With MACE-MPA-0 (machine-learned potential), we obtain for L21 TiRu2Al a V/N of 14.3 Å³ per atom. With PET-MAD-S 1.6+D3(BJ) (machine-learned potential), we obtain for TiZrO4 in P21 a V/N of 10.6 Å³ per atom.